Calculations on a neutral gold-on-silicon antisite defect in AuCuSi2 in P2/m (supercell of 32 atoms) with HSE yield an electronic density of states near the Fermi level (within about 0.4 eV) of 0.191 states/eV per atom.
With v2-sregTM, we obtain for a neutral H interstitial in Sr3Ca2Al5Sn in P-6m2 (33-atom cell) an electronic density of states near the Fermi level (within about 0.4 eV) of 0.440 states/eV per atom.
With r²SCAN, we obtain for Rh7In in Fm-3m a unit-cell edge length a of 7.713 Å.
With GGA-PBEsol, we obtain for Y3GaS6 in Cmc21 a ΔEf of -1.82 eV/atom.
Calculations on the (110) surface of MgSc2Fe in P4/mmm (8.8 Å film) with r2SCAN+rVV10 yield a calculated band gap of 0.00 eV.
Calculations on a (11-20) slab of CsPtF6 (around 8 Å in thickness, indices relative to the ordered structure's axes) with GGA-PBEsol yield an electron work function of 7.85 eV.
Calculations on Co3PtAl4 in Im-3m with LDA yield a total magnetic moment per atom of 0.13 μB per atom.
With HSE, we obtain for Ta5W5Mo2 in C2/m an electronic density of states near the Fermi level (within about 0.4 eV) of 0.493 states/eV per atom.